Simulation summary

## cluster of 6 Mn atoms on the clean Ta termination of θ-TaN(0001), lowest heaped or upright form
PBEsol results
remark: the program warned about an electronic state; its magnetic state differs between methods
shortest intracluster Mn–Mn distance: 2.18 Å
shortest adsorbate–Ta(surface) distance: 2.45 Å
cluster net charge from Bader analysis: -1.07 e
Hirshfeld net spin population N↑ − N↓ of the cluster: 15.8 μB
energy to detach the cluster from the support with its shape held frozen (positive if bound): 14.39 eV

## Mn_5/Si(100)-p(2×2), clean, asymmetric dimers, lowest flat-lying form
r2SCAN+rVV10 results
remark: an atom lies within the surface; the flat form isn't level
shortest intracluster Mn–Mn distance: 2.73 Å
shortest adsorbate–Si(surface) distance: 2.42 Å
cluster net charge from Bader analysis: 2.71 e
Hirshfeld net spin population N↑ − N↓ of the cluster: 4.2 μB
energy to detach the cluster from the support with its shape held frozen (positive if bound): 13.11 eV